- germanium selenide (Cm), neutral copper in an interstitial position (Cu_{i}), 30-atom simulation cell, Ge-rich chemical potentials: SevenNet-0 (machine-learned potential) defect formation enthalpy ΔHf 0.03 eV
- Ta2Mo3CrC6 (P3m1), neutral Mo vacancy (site 2 of 3), 48-atom cell, from the pure elements: DFT (PBEsol) defect formation enthalpy ΔHf 6.13 eV
- AlCuMg14 (P-6m2), neutral aluminum-on-magnesium antisite (Al_{Mg}) (next to 1 Al, 1 Cu and 10 Mg), 48-atom cell, chemical potentials of the pure elements: DFT-LDA (remark: doubtful: it includes the strain energy of another functional's geometry) defect formation enthalpy ΔHf 0.25 eV
- CaGe2PdPt (I-4m2), neutral germanium-site vacancy (V_{Ge}), 25-atom cell, chemical potentials of the pure elements: optB88-vdW defect formation enthalpy ΔHf 0.93 eV